Calculated properties

At the r2SCAN+rVV10 level, anti-ThCr2Si2-type Gd2BiO2(001)/tetragonal Cu2HgSiTe4(001) shows a shortest distance across of 3.18 Å and an interface dipole of -0.52 eV.
At the r²SCAN level, the ScAs–GaN(10-10) interface shows an interface energy of 1.30 J/m².
According to r2SCAN with HSE06 band edges, the Dy–AlSb(110) interface (remark: this method failed a lab check: a barrier's change between two contacts on one III–V crystal; this method failed a lab check: a barrier's change between two nitrides or other such compounds on Si or Ge; 4f levels left out) has an electron barrier of 0.66 eV and a hole barrier of 0.92 eV.
At the r2SCAN+rVV10 level, cubic Ba2MgWO6(110)/cubic SiGe(110) shows a work of separation of 1.38 J/m², a shortest distance across of 1.73 Å and an interface dipole of -1.98 eV.
At the r2SCAN+rVV10 level, α-Co2Si(100)/γ-Ca2GeO4(100) shows a shortest distance across of 1.93 Å and an interface dipole of 2.75 eV.
According to r2SCAN+rVV10, cubic TaN(100)/tetragonal HgCdTe2(001) [zincblende (100)] (remark: this method failed a lab check: work of separation) has a work of separation of 0.86 J/m².
According to r²SCAN, the LaSi2–diamond(110) interface has an interface energy of 3.43 J/m².
At the r2SCAN+rVV10 level, C2/c Y2SiO5(20-1) on Im-3m Ta(110) (remark: this method missed its lab check) shows a static permittivity of the film's bulk crystal along the normal of 10.8 and an electronic permittivity of the film's bulk crystal along the normal of 3.33.
At the r2SCAN+rVV10 level, rhombohedral LiCoO2(0001)/orthorhombic FeSe2(001) shows a work of separation of 0.71 J/m², a shortest distance across of 2.68 Å and an interface dipole of -2.68 eV.
At the r2SCAN+rVV10 level, P4/mmm Ba2Nb5O9(001) on P63/m Si3N4(10-10) (remark: this method failed a lab check: work of separation) shows a work of separation of 2.00 J/m².
According to r2SCAN+rVV10, t-HfO2(100)/monoclinic La2SiO5(100) has a work of separation of 1.38 J/m², a shortest distance across of 2.11 Å and an interface dipole of 0.72 eV.
At the r2SCAN+rVV10 level, TiSi2(001) (Cmcm)/tetragonal PdHg(110) shows a work of separation of 2.30 J/m², a shortest distance across of 2.31 Å and a contact potential of 0.09 eV.
At the r2SCAN+rVV10 level, cubic FeCo(110)/fcc Ni(110) shows a work of separation of 4.35 J/m², a shortest distance across of 2.27 Å and a contact potential of 0.70 eV.
According to r2SCAN+rVV10 with dielectric-dependent hybrid r2SCAN band edges, the tetragonal ZnSnAs2(110)/cubic CdS(110) interface (remark: not checked against measurements) has a valence offset (film less substrate) of 1.70 eV and a conduction offset (film less substrate) of -0.28 eV.
According to r2SCAN+rVV10, rhombohedral Bi(01-12)/enargite-type Cu3PSe4(110) has a shortest distance across of 2.81 Å and an interface dipole of -0.43 eV.
In experiments on Au on MgO, the work of adhesion is 0.67 J/m² ((100) face, solid metal particles, ultrahigh vacuum, HRTEM particle shape). At the r2SCAN+rVV10 level, Au(001) in contact with MgO(001) (rock salt structure) (remark: this method failed a lab check: a work of adhesion's change between two substrates) shows a work of separation of 0.79 J/m², a work of adhesion (at most twice the metal's surface energy) of 0.79 J/m² and a contact angle of 116 degrees.
At the r²SCAN level, the HfO2–crystalline Zr3AlN4 interface, interfacial oxygen 7 nm⁻² (remark: a learned potential made the glass; this method failed its lab check) shows an effective work function of 4.322 eV.
At the r2SCAN with HSE06 band edges level, the ScAs–Ge(110) interface (remark: this method failed its lab check) shows an electron barrier of 0.32 eV and a hole barrier of 0.34 eV.
According to HSE06+SOC, a Ga0.875In0.125Sb/GaSb heterostructure on a (001) InAs0.6875P0.3125 substrate has an electron barrier from the first layer into the second of 0.109 eV, a hole barrier from the first layer into the second of 0.051 eV, a calculated first layer's gap of 0.501 eV and a calculated second layer's gap of 0.662 eV.
At the r2SCAN+rVV10 with HSE06 band edges level, the WSeS/PtTe2 vdW heterojunction (remark: this method failed a lab check: barrier for holes) shows a hole barrier from the lower sheet into the upper of 1.267 eV.
At the r²SCAN level, Hf2Si on Si(111), with segregated N shows an interface energy of 0.38 J/m².
At the r2SCAN+rVV10 level, Ca(111) in contact with TiSi(210) (FeB structure) (remark: this method failed its lab check) shows a work of separation of 1.80 J/m², a work of adhesion (at most twice the metal's surface energy) of 1.12 J/m² and a contact angle of 0 degrees.
According to r²SCAN, the PtGe–SiGe(001) interface has an interface energy of 0.61 J/m².
At the a dielectric-dependent hybrid+SOC level, a KTaO3/Ca0.5Ba0.5HfO3 heterostructure on a (001) Ca0.5Ba0.5HfO3 substrate shows a hole barrier from the first layer into the second of 0.436 eV, a calculated first layer's gap of 3.584 eV and a calculated second layer's gap of 6.051 eV.